Calculated properties

DFT-HSE06 run on palladium silver sulfide (Pd2AgS3) (P-3m1, trigonal), Te-for-S substitution, 1-in-18 replacement (remark: doubtful: it includes the strain energy of another functional's geometry) finished: substitution energy E_sub = 0.14 eV
PET-OMAD-S (machine-learned potential) run on mercury molybdenum oxide (Hg2Mo2O7) (P2/c, monoclinic), Cd-for-Hg substitution, 1-in-8 replacement finished: substitution energy E_sub = -0.64 eV